First-principles data

* wurtzite AlN [P63mc], C on N's site next to Hf on Al's site, charge 0, atom: Al with 3 N at 1.90 to 1.91 Å and 1 C at 1.92 Å, 1.9 Å from the defect: r2SCAN ΔSCF (remark: such values missed their lab check, which had only other elements) Al 2p BE shift vs. pristine crystal -0.60 eV, initial-state contribution to the Al 2p core-level shift relative to the perfect crystal -0.44 eV, ΔE_B(Al 2p) due to final-state effects (vs. the pristine host) -0.16 eV
* amorphous Al2O3 on β-Ga2O3(-201), Al atom (bonded to 4 O at 1.85 to 1.93 Å; 1.7 Å from the defect's centre; 4.1 Å into the amorphous Al2O3 from the interface) at an O vacancy (charge 0; 4.4 Å into the amorphous Al2O3 from the interface) in a stack: r2SCAN ΔSCF on HSE06 geometries (remark: atoms' shifts narrowly missed their lab check; one small model of the interface; the glass has partly ordered; the frozen core made Al's shifts 12% off in test molecules) Al 2p XPS peak shift toward higher binding energy from the average position inside the amorphous Al2O3 before the defect is introduced -1.01 eV
* amorphous Al2O3 film on a monolayer of MoS2, Al atom (bonded to 3 O at 1.68 to 1.92 Å and 1 F at 1.77 Å; bonded to the added F; 2.5 Å into the amorphous Al2O3 from the interface) at an O dangling bond (backed by two Al) with F in place of the O (charge 0; 2.0 Å into the amorphous Al2O3 from the interface) in a stack: r2SCAN ΔSCF on HSE06+D3(BJ) geometries (remark: atoms' shifts narrowly missed their lab check; one small model of the interface; the frozen core made Al's shifts 12% off in test molecules) ΔBE (Al 2p, same atom, with defect minus without) 0.30 eV
* rutile GeO2 [P42/mnm, tetragonal], pair made of an Al-for-Ge substitution and a Sb-for-Ge substitution, charge 0, atom: Al with 6 O at 1.85 to 1.92 Å, part of the defect: PBEsol ΔSCF on r2SCAN geometries (remark: such values missed their lab check, which had only other elements) Al 2p core-level binding energy shift relative to substitutional Al on the Ge site in charge state -1 0.38 eV
* MgO [Fm-3m, cubic], pair made of an Al-for-Mg substitution and the Mg vacancy, charge -1, atom: Al with 6 O at 1.90 to 2.07 Å, part of the defect: r2SCAN ΔSCF (remark: such values missed their lab check, which had only other elements) Al 2p core-level binding energy shift relative to substitutional Al on the Mg site in charge state +1 -0.85 eV, initial-state contribution to the Al 2p core-level shift relative to substitutional Al on the Mg site in charge state +1 -0.86 eV, core-hole screening contribution to the Al 2p binding-energy shift with respect to substitutional Al_Mg with charge +1 0.01 eV
* a-Al2O3 on a-InGaZnO4, Al atom (bonded to 4 O at 1.77 to 1.85 Å and 1 Cl at 2.36 Å; bonded to the added Cl; 0.3 Å into the amorphous InGaZnO4 from the interface) at an O vacancy with added 2 Cl (charge 0; 0.4 Å into the amorphous InGaZnO4 from the interface) in a stack: r2SCAN ΔSCF on HSE06 geometries (remark: atoms' shifts narrowly missed their lab check; one small model of the interface; includes a wider rearrangement of the stack; the frozen core made Al's shifts 12% off in test molecules; the band offset between the layers probably has the wrong sign) Al 2p XPS peak shift toward higher binding energy from the average position inside the amorphous Al2O3 before the defect is introduced -0.38 eV
* Al2O3 on (001) silicon, Al atom (bonded to 5 O at 1.82 to 1.92 Å; 1.9 Å from the defect's centre; 4.9 Å into the amorphous Al2O3 from the interface) at an O vacancy (charge +2; 4.3 Å into the amorphous Al2O3 from the interface) in a stack: r2SCAN ΔSCF on HSE06 geometries (remark: atoms' shifts narrowly missed their lab check; one small model of the interface; includes a wider rearrangement of the stack; an unsure alignment; the frozen core made Al's shifts 12% off in test molecules) Al 2p XPS peak shift toward higher binding energy from the average position inside the amorphous Al2O3 before the defect is introduced 0.35 eV
* zinc-blende AlAs [F-43m], Si on Al's site next to a vacancy of As, charge 0, atom: Al with 3 As at 2.47 to 2.52 Å, 2.1 Å from the defect: PBEsol ΔSCF on r2SCAN geometries (remark: such values missed their lab check, which had only other elements; one k-point can split like atoms by about 0.3 eV) Al 2p BE shift vs. pristine crystal 0.09 eV
* amorphous HfO2 on amorphous Al2O3, Al atom (bonded to 5 O at 1.84 to 1.93 Å; 4.0 Å from the defect's centre; 5.0 Å into the amorphous Al2O3 from the other interface) at interstitial H (charge +1; 4.9 Å into the amorphous Al2O3 from the interface) in a stack: PBEsol ΔSCF on HSE06 geometries (remark: atoms' shifts narrowly missed their lab check; one small model of the interface; the frozen core made Al's shifts 12% off in test molecules) Al 2p XPS peak shift toward higher binding energy from the average position inside the amorphous Al2O3 before the defect is introduced 0.51 eV, Al 2p core-level shift in the initial-state approximation, relative to the average for atoms inside the amorphous Al2O3 in the absence of the defect 0.56 eV, total minus initial-state Al 2p BE shift, both measured from the mean line inside the amorphous Al2O3 with the defect absent -0.05 eV
* metal-insulator-metal stack (amorphous Al2O3, TaN(001) electrodes, O excess of 4.8 atoms/nm²), Al atom (bonded to 5 O at 1.90 to 1.97 Å and 1 F at 1.91 Å; bonded to the added F; 4.0 Å into the amorphous Al2O3 from the electrode's outer plane) at F on O's site (2.1 Å into the amorphous Al2O3 from the electrode's outer plane) in a stack: LAK ΔSCF on r2SCAN geometries (remark: atoms' shifts narrowly missed their lab check; one small model of the interface; the stack has a lower, rebuilt form; the shift's zero is unsure by a few tenths of an eV; the frozen core made Al's shifts 12% off in test molecules) Al 2p core-level shift relative to the mean binding energy 3 to 5.5 Å from the metal in defect-free amorphous Al2O3 0.78 eV
* Mo(110)–amorphous Al2O3–Mo(110) junction with O added at an areal density of 6.2 nm⁻², Al atom (bonded to 4 O at 1.78 to 1.90 Å and 1 Mo at 3.14 Å; 2.2 Å from the defect's centre; 2.4 Å into the amorphous Al2O3 from the electrode's outer plane) at an O vacancy (1.2 Å outside the electrode's outer plane) in a stack: PBEsol ΔSCF on r2SCAN geometries (remark: atoms' shifts narrowly missed their lab check; one small model of the interface; the stack has a lower, rebuilt form; the shift's zero is unsure by a few tenths of an eV; the frozen core made Al's shifts 12% off in test molecules) Al 2p core-level shift relative to the mean binding energy 3 to 5.5 Å from the metal in defect-free amorphous Al2O3 -1.04 eV, initial-state contribution to the Al 2p core-level shift relative to the average line 3 to 5.5 Å from the metal in defect-free amorphous Al2O3 -0.20 eV, final-state (screening) contribution to the Al 2p binding-energy shift with respect to the mean peak position 3–5.5 Å from the metal in amorphous Al2O3 without the defect -0.84 eV